Calculated properties

| Compound | Space group | System | Method | Remark | Result |
|---|---|---|---|---|---|
| Cr3Al | Pm-3n | - | HSE06 | - | density of states within about 0.4 eV of the Fermi level 0.523 states/eV per atom |
| Hf7C2N5 | I4/mmm | - | LDA | - | density of states within about 0.4 eV of the Fermi level 0.243 states/eV per atom |
| PdWP2 | P63/mmc | carbon atom occupying a phosphorus lattice site (C(P)), 1 of 16 replaced | TM | - | density of states within about 0.4 eV of the Fermi level 0.280 states/eV per atom |
| Co14AgRh | Cm | - | r²SCAN | - | density of states within about 0.4 eV of the Fermi level 0.794 states/eV per atom; spin polarisation near the Fermi level -67.14 %; largest spin moment on one atom 1.962 μB; energy of mixing from Co7Rh and Co7Ag in the Imm2 structure 3.788 meV/atom |
| BaCaPtAl | R3m | lanthanum atom occupying a barium lattice site (La(Ba)), 1 of 7 replaced | AM05 | - | density of states within about 0.4 eV of the Fermi level 0.853 states/eV per atom |
| Zr3S | P1 | neutral argon in an interstitial position (Ar(i)), simulation box of 32 atoms | MGGAC | - | density of states within about 0.4 eV of the Fermi level 0.684 states/eV per atom |
| Co7ReFe8 | Cmmm | intermediate pair | PBEsol | - | density of states within about 0.4 eV of the Fermi level 1.074 states/eV per atom; spin polarisation near the Fermi level -44.04 %; net spin moment of the cell 64.97 μB; largest spin moment on one atom 2.770 μB |
| Sc3InO2 | Pmmn | cadmium atom occupying an indium lattice site (Cd(In)), 1 of 4 replaced | MGGAC | - | density of states within about 0.4 eV of the Fermi level 0.269 states/eV per atom |
| hexagonal close-packed aluminum | - | substitutional germanium atom (Ge(Al)), Ge doping level: 2.08% | LDA | - | density of states within about 0.4 eV of the Fermi level 0.434 states/eV per atom |
| Zr3TaPt2Ge4 | Cm | - | r2SCAN+SOC | - | density of states within about 0.4 eV of the Fermi level 0.469 states/eV per atom |
| SrNbIr | P4/nmm | - | r²SCAN | - | density of states within about 0.4 eV of the Fermi level 0.769 states/eV per atom |
| VW2Ge3Si3 | I4mm | - | r2SCAN+SOC | - | density of states within about 0.4 eV of the Fermi level 0.266 states/eV per atom |
| LaYAlGa | I-4m2 | - | MGGAC | - | density of states within about 0.4 eV of the Fermi level 0.362 states/eV per atom |
| LiSnS2 | R-3m | neutral vacant lithium site (Va(Li)), simulation box of 28 atoms | r²SCAN | - | density of states within about 0.4 eV of the Fermi level 0.344 states/eV per atom |
| Ir2Cu3Al3 | P3m1 | neutral Cu vacancy (next to 4 Al, 3 Cu and 4 Ir), 32-atom cell | PBEsol | - | density of states within about 0.4 eV of the Fermi level 0.385 states/eV per atom |
| hexagonal dichromium nitride | - | - | optB88-vdW | - | density of states within about 0.4 eV of the Fermi level 1.100 states/eV per atom |
| HfCu2 | I4/mmm | Mn substituting for Hf, 1 in 9 | r²SCAN | - | density of states within about 0.4 eV of the Fermi level 0.354 states/eV per atom; spin polarisation near the Fermi level 3.36 %; net spin moment of the cell 6.299 μB; largest spin moment on one atom 4.121 μB |
| Ni4ZnO8 | R-3m | neutral vacant oxygen site (Va(O)) (3-fold site), simulation box of 26 atoms | PBEsol | not the ground state; doubtful: the cell isn't fully relaxed | density of states within about 0.4 eV of the Fermi level 0.512 states/eV per atom; spin polarisation near the Fermi level 31.08 %; net spin moment of the cell 3.92 μB; largest spin moment on one atom 1.368 μB |
| MnNiS4 | C2/m | - | GAM | - | density of states within about 0.4 eV of the Fermi level 0.420 states/eV per atom; spin polarisation near the Fermi level -8.70 %; largest spin moment on one atom 3.153 μB |
| NiTa2Se6 | - | sheet | r²SCAN | - | density of states within about 0.4 eV of the Fermi level 0.181 states/eV per atom |
| Mo4CP | I422 | - | mBEEF | - | density of states within about 0.4 eV of the Fermi level 0.642 states/eV per atom |
| PtNi2Cu3 | Cm | - | HSE06 | - | density of states within about 0.4 eV of the Fermi level 0.502 states/eV per atom |
| In9GaSn2 | P4/mmm | neutral tin-on-indium antisite (Sn(In)) (site 2 of 4), simulation box of 24 atoms | PBEsol | - | density of states within about 0.4 eV of the Fermi level 0.486 states/eV per atom |
| scandium monotelluride | P63/mmc | - | BEEF-vdW | - | density of states within about 0.4 eV of the Fermi level 0.722 states/eV per atom |
| ZrCuGe | Pnma | Hf substituting for Zr, 1 in 8 | PBEsol | - | density of states within about 0.4 eV of the Fermi level 0.433 states/eV per atom |
| osmium monosilicide | Pm-3m | - | vdW-DF-cx | - | density of states within about 0.4 eV of the Fermi level 0.155 states/eV per atom |
| MnGa6 | Cmcm | - | r²SCAN | - | density of states within about 0.4 eV of the Fermi level 0.277 states/eV per atom |
| Au2Zn2Al | P2/c | neutral aluminum-on-zinc antisite (Al(Zn)) (12-fold site), simulation box of 30 atoms | BEEF-vdW | - | density of states within about 0.4 eV of the Fermi level 0.291 states/eV per atom |
| NiCu2Al | Cm | - | PBEsol | - | density of states within about 0.4 eV of the Fermi level 0.508 states/eV per atom |
| La2ScPt3Si4 | P-4m2 | - | mBEEF | - | density of states within about 0.4 eV of the Fermi level 0.389 states/eV per atom |
| YRhPtSi2 | I-4m2 | neutral silicon-on-rhodium antisite (Si(Rh)), simulation box of 25 atoms | HSE12 | - | density of states within about 0.4 eV of the Fermi level 0.318 states/eV per atom |
| SnGeSi3 | R-3m | antimony atom occupying a tin lattice site (Sb(Sn)), 1 of 6 replaced | PBEsol | doubtful: it relaxed to a cell whose proportions differ from the given one's by over 8% | density of states within about 0.4 eV of the Fermi level 0.189 states/eV per atom |